Computed values

[PET-MAD (a learned potential)] C hopping along O-Si⁴⁺-O in amorphous SiO2 with an oxygen vacancy (around 4: Si-O-Si 115° and 117°) at +0.2% strain: energy change in the hop = 0.499 eV, migration barrier = 1.05 eV
[r²SCAN (CP2K, on a learned potential's structure)] interfacial O in Si(111)/SiO₂ (hop path Si⁰→Si³⁺→O, model E, entry #33, r(Si–Si) = 2.43 Å, θ(Si–O–Si) = 131°): energy change in the hop = 6.50 eV, migration barrier = 6.66 eV
[PET-MAD (a learned potential)] B hopping along C(for Si²⁺)-N(for O)-C(for Si⁴⁺) at a Si(001)/SiO2 interface, model A (across 21: Si-O-Si 148°): energy change in the hop = 0.621 eV, migration barrier = 3.10 eV
[PET-MAD (a learned potential)] Pt migration along the O-Si⁴⁺-O pathway at the Si(110)/SiO₂ interface under -0.1% strain (model G, around site 37, Si-O-Si angles 158° and 150°): energy change in the hop = 0.904 eV, migration barrier = 1.81 eV
[HSE06 (CP2K, on a learned potential's structure)] hydrogen diffusing along Si⁰–Si²⁺–CH₂ (oxygen replaced by CH₂) at the +3.0%-strained SiO₂/Si(110) interface (model H, entry 20: d(Si–Si) = 2.40 Å, ∠Si–O–Si = 129°): energy change in the hop = 0.705 eV, migration barrier = 1.82 eV
[HSE06] xenon diffusion via the O–Si⁴⁺–O path around site 21 (∠Si–O–Si = 150° and 141°) in Si(001)/SiO₂ interface model B: energy change in the hop = -0.932 eV, migration barrier = 5.32 eV
[PET-MAD (a learned potential)] one sulfur atom migrating via Si⁰–Si⁺¹–O at the model D interface between SiO₂ and (110) silicon (entry 16, with a 2.34 Å Si–Si bond and a 128° Si–O–Si angle): energy change in the hop = 0.704 eV, migration barrier = 2.32 eV
[PET-MAD (a learned potential)] O hopping along Si²⁺-CH2(for O)-Si⁴⁺ at a Si(001)/SiO2 interface, model B (across 30: Si-O-Si 160°): energy change in the hop = -0.337 eV, migration barrier = 1.89 eV
[PET-MAD (a learned potential)] O hopping along Sn(for Si⁰)-Si²⁺-CH2(for O) at a Si(001)/SiO2 interface, model A (entry 9: Si-Si 2.36 Å, Si-O-Si 138°): energy change in the hop = 0.745 eV, migration barrier = 3.18 eV
[r²SCAN (CP2K, relaxed)] beryllium diffusion via the O–Si⁴⁺–O path around site 8 (∠Si–O–Si = 129° and 139°) in Si(110)/SiO₂ interface model B: energy change in the hop = -0.0914 eV, migration barrier = 1.73 eV
[HSE06] Al hopping along Si⁰-Si²⁺-O at a rough Si(001)/SiO2 interface (entry 8: Si-Si 2.30 Å, Si-O-Si 132°) at -1.5% strain with charge +2: energy change in the hop = -0.528 eV, migration barrier = 1.14 eV
[PET-MAD (a learned potential)] B hopping along CH2(for O)-Si⁴⁺-O at a thick rough Si(001)/SiO2 interface, model C (around 34: Si-O-Si 150° and 149°): energy change in the hop = -1.56 eV, migration barrier = 1.23 eV
[HSE06 (VASP, on relaxed structures, arrangements: 3, test path: True)] Si(0)-Si(III)-O hop of B at a rough interface between (001)-oriented silicon and SiO₂ (entry 61, 2.32 Å Si-Si bond, 171° Si-O-Si angle): energy change in the hop = -0.144 eV, migration barrier = 0.939 eV
[r²SCAN (CP2K, relaxed)] Si(110)/SiO₂ interface model A at -1.2% strain with N migrating along CH₂-Si(IV)-CH₂ around site 42 (CH₂ substituted for both O atoms, Si-O-Si angles 164° and 121°): energy change in the hop = -0.567 eV, migration barrier = 3.25 eV
[PET-MAD (a learned potential)] Tl hopping along O-Si⁴⁺-O at a Si(001)/SiO2 interface, model A (around 9: Si-O-Si 134° and 138°): energy change in the hop = 6.83 eV, migration barrier = 7.27 eV
[r²SCAN (CP2K, relaxed)] Ge hopping along Si⁰-Si²⁺-O at a Si(001)/SiO2 interface, model A (entry 3: Si-Si 2.40 Å, Si-O-Si 126°) at +0.6% strain: energy change in the hop = 0.0122 eV, migration barrier = 0.668 eV
[PET-MAD (a learned potential)] P migration along O–Si⁴⁺–O at the Si(001)/SiO₂ interface (model A, site 21, Si–O–Si angles 144° and 139°): energy change in the hop = 0.398 eV, migration barrier = 2.39 eV
[r²SCAN (CP2K, on a learned potential's structure)] Pb hopping along Ge(for Si¹⁺)-Si¹⁺-O at a Si(110)/SiO2 interface, model D (entry 51: Si-Si 2.46 Å, Si-O-Si 149°) at +3.0% strain: energy change in the hop = 0.06 eV, migration barrier = 0.448 eV
[PET-MAD (a learned potential)] Ge hopping along O-Sn(for Si⁴⁺)-O at a Si(110)/SiO2 interface, model A (around 1: Si-O-Si 125° and 138°) at +4.0% strain: energy change in the hop = -0.107 eV, migration barrier = 1.12 eV
[PET-MAD (a learned potential)] lithium jump along O–Si(IV)–P, with phosphorus replacing oxygen, in model E of the amorphous SiO₂ network (site 25, Si–O–Si angles of 120° and 124°): energy change in the hop = -0.299 eV, migration barrier = 0.13 eV
[PET-MAD (a learned potential)] H jump along O-Al-O, with Al replacing Si⁴⁺, in glassy SiO₂ (model A, around site 12, ∠Si-O-Si = 123° and 154°): energy change in the hop = 0.372 eV, migration barrier = 0.782 eV
[PET-MAD (a learned potential)] Se hopping along O-Si⁴⁺-O in amorphous SiO2 with an oxygen vacancy (around 128: Si-O-Si 166° and 131°): energy change in the hop = -0.307 eV, migration barrier = 1.51 eV
[PET-MAD (a learned potential)] As hopping along Si³⁺-Si³⁺-O at a Si(001)/SiO2 interface, model B (entry 2: Si-Si 2.26 Å, Si-O-Si 125°): energy change in the hop = -0.0341 eV, migration barrier = 0.16 eV
[r²SCAN (CP2K, on a learned potential's structure)] Sb jump along Si(0)–Si(II)–O in model C of a thick interface between Si(001) and SiO₂ (case 30, Si–Si distance 2.33 Å, Si–O–Si angle 141°): energy change in the hop = -0.620 eV, migration barrier = 1.54 eV
[PET-MAD (a learned potential)] Si diffusion at the SiO₂/Si(001) interface via the O–Si⁴⁺–O path (model A, hop around site 1, ∠Si–O–Si = 118° and 132°): energy change in the hop = -0.995 eV, migration barrier = 0.214 eV
[PET-MAD (a learned potential)] Ir hopping along Si⁰-Si²⁺-O at a Si(001)/SiO2 interface, model B (entry 20: Si-Si 2.36 Å, Si-O-Si 142°) with charge +1: energy change in the hop = 3.11 eV, migration barrier = 3.13 eV
[PET-MAD (a learned potential)] Si³⁺–Si³⁺–O jump of Pd (entry 1, 2.26 Å Si–Si bond, 123° Si–O–Si angle) at the -0.5%-strained SiO₂/Si(001) interface (model B): energy change in the hop = 2.26 eV, migration barrier = 2.29 eV
[HSE06] sulfur migration along the Ga-O-Si⁴⁺ bridge with gallium in place of one Si⁴⁺ in model B of amorphous SiO₂ (across 2: Si-O-Si angle of 117°): energy change in the hop = 0.445 eV, migration barrier = 0.866 eV
[PET-MAD (a learned potential)] Li hopping along Si⁰-Si²⁺-O at a Si(001)/SiO2 interface, model A (entry 12: Si-Si 2.33 Å, Si-O-Si 138°): energy change in the hop = -0.860 eV, migration barrier = 0.284 eV
[r²SCAN (VASP, on a learned potential's structure)] nitrogen jump along Si(IV)-O-Si(IV) in amorphous SiO₂ model A (across bridge 2, Si-O-Si bond angle of 123°): energy change in the hop = -0.105 eV, migration barrier = 0.137 eV
[HSE06] Ga migration along Ge–O–Si⁴⁺ (Ge replacing Si³⁺) at the Si(110)/SiO₂ interface under -1.2% strain (model A, across bridge 1, Si–O–Si angle 125°): energy change in the hop = 1.25 eV, migration barrier = 1.50 eV
[HSE06 (VASP, on relaxed structures)] Si migration along N–O–Si⁴⁺ at the Si(110)/SiO₂ interface under -0.1% strain (N substituting for Si³⁺, model A, crossing 1, ∠Si–O–Si = 125°): energy change in the hop = 4.12 eV, migration barrier = 4.12 eV